Q: What does DFT-r2SCAN give for gaspéite (NiCO3) (uniaxially strained by +1% along [1-100]) (remark: not the ground state)?
A: The magnetic moment is 0.40 μB/atom.

Q: What does HSE06+D3(BJ) give for Ca3Fe2O5Br2 (I4/mmm) (-3% biaxial strain in the (001) plane)?
A: The magnetic moment is 0.83 μB/atom.